DFT results

At the r²SCAN level, Hf₂N₅NbZr₂ in I4mm, No. 107 shows an average volume per atom of 11.6 Å³/atom.

According to GGA-PBEsol, the neutral Li interstitial in CuFe₄MnO₈ in F4̄3m, No. 216 (28-atom cell, from the pure elements) (remark: doubtful) has an E_form of -0.12 eV.

At the r²SCAN level, the (1 1 0) surface plane of Hf₄N₅Ti in I4/m, No. 87 (10.0 Å film) shows an electron work function of 2.70 eV.

According to r2SCAN+rVV10, GeLaNi in P6₃/mmc, No. 194 has a calculated bandgap of 0.00 eV.

At the rVV10 level, Mo₂ReSe₈W in Pm, No. 6 shows a lowest zone-center optical phonon frequency (negative if imaginary) of 38.84 cm-1.

According to r²SCAN, BiMg₁₅Te₁₆ in I4̄3m, No. 217 has a calculated widest band gap in the vicinity of the Fermi level of 1.944 eV and a calculated highest occupied to lowest unoccupied eigenvalue gap of 0.000 eV.

According to HLE16, As₄CdSi₂Zn in I4̄, No. 82 has a harmonic mean of the directional hole effective masses of 0.208 m₀.

According to HSE, a (10-10) film of Ba2YS3 (about 14 Å thick (on the ordered crystal's own axes), with Ca for the outermost Ba) has a calculated bandgap of 0.00 eV.